According to PBEsol, Ag2Ni3Zn (P4/mmm) has a DOS within ~0.2 eV of E_F of 0.907 states/eV per atom, a G_Hill of 49.46 GPa, an isotropic Young's modulus in the Voigt–Reuss–Hill (VRH) scheme of 134.9 GPa, an elastic stiffness coefficient c11 of 228.0 GPa, an elastic stiffness coefficient c12 of 112.0 GPa and an elastic stiffness coefficient c13 of 157.5 GPa.
According to HSE06, NbAu5 (Cmmm) has a DOS within ~0.2 eV of E_F of 0.619 states/eV per atom.
According to r2SCAN, NiZnAl (P4_2/mmc) has a resistivity ρ at 300 K of 6 μΩ-cm.
According to PET-OMAD-S (machine-learned potential), Cu3Au-type TiIr3 (at 2 GPa) (remark: without LO-TO splitting) has a highest-frequency Γ mode without LO–TO splitting of 213 cm⁻¹.